Crystal  Symmetry  Theory  Volume per atom [Å3/atom]
TaCuZn₂ intermetallic  P4mm  r2SCAN+D3(BJ)  14
Rh4Cu2Ag3  Immm  PBEsol  14